First-principles data

Formula  Case  Functional  Remark  Energy required to desorb both gaseous products [eV]
amorphous Ta2O5 with 4.7 OH per nm²  etch step *Ta + *OH + HF(g) + H2O(g) → *Ta-F + H2O(g) + H2O(g) (HF turning OH into H2O, with H2O as the proton's relay), at a site with one Ta that starts bonded to O at 1.88, O at 1.89, O at 1.90, O at 1.91 and O at 2.05 Å, 1.27 nm² cell  RPBE//r²SCAN+rVV10  not checked against measurements; a better way to the gas may need less; one patch of a glass that a learned potential made; the surface is metastable, as it has a lower form  0.70